formula & symmetry & system & theory & remark & result \\
\hline
Cu2ZrTe3 & No. 12 & niobium substituting for zirconium (NbZr) & r²SCAN+rVV10 with HSE06 band edges & - & no. of unpaired e⁻ (charge +1) 0.00; no. of unpaired e⁻ (charge 0) 1 \\
MgO (magnesium oxide) & - & boron-nitrogen pair (BMg–NO) & HSE06 hybrid DFT & B_Mg–N_O(+4) has rearranged away from the named sites; B_Mg–N_O(+4) may not be converged; shallow levels aren't counted & highest stable charge state 4 e \\
InAsS3 & Pnma & S on As's site & r²SCAN+rVV10 with HSE06 band edges & - & 300 K emission peak width (FWHM) for capture of a CBM electron by the 0 charge state 0.33 eV \\
RbCuPdF5 & No. 74 & (1 1 0)-oriented surface, terminated by a half layer of RbF over 2 F & r2SCAN meta-GGA & - & average surface formation energy 0.43 J/m2; mean tensile surface stress averaged over in-plane directions 0.0 N/m \\
chalcopyrite cadmium silicon phosphide & - & - & r2SCAN meta-GGA & - & closest Si–P contact distance 2.26 angstrom; closest Cd–P contact distance 2.57 angstrom \\
ZnInVF6 & No. 5 & (1 0 -1)-oriented surface, terminated by F over ZnInVF4, from the bulk band edges & r²SCAN+U & - & ionisation energy 6.21 eV \\
Ag3In2(PO4)3 & C2/c & (010) surface, ending in half a plane of Ag4O4 over 2 O & r2SCAN meta-GGA & - & outward relaxation of surface O atoms relative to the slab center -0.25 angstrom \\
ordered HgTe0.25Se0.5S0.25 & No. 121 & (1 1 0)-oriented surface, terminated by a half layer of Se over Hg & r²SCAN+rVV10 & - & outward relaxation of surface Se atoms relative to the slab center 0.30 angstrom \\
Ca6FeN5 & No. 193 & (10-12)-oriented surface, terminated by Ca over N, Ca, N, Ca and Fe, from the bulk band edges & HSE06 hybrid DFT & - & electron affinity χ 0.96 eV \\
ZrPd2 & No. 139 & (1 1 0)-oriented surface, terminated by ZrPd2 over ZrPd2 & r2SCAN meta-GGA & - & direction-averaged surface stress (tensile positive) 1.2 N/m \\
kesterite Ag2ZnGeS4 & No. 82 & silver-on-zinc antisite (AgZn) & r²SCAN with HSE06 band edges & further charges may be stable & no. of unpaired e⁻ (charge 0) 1; no. of unpaired e⁻ (charge -1) 0.00 \\
GaAl2As3 & Cc & Al vacancy, site 4a at 0.5 0.08 0.5 & r²SCAN with HSE06 band edges & further charges may be stable & emission FWHM at room temperature for hole capture in charge state 0 0.35 eV \\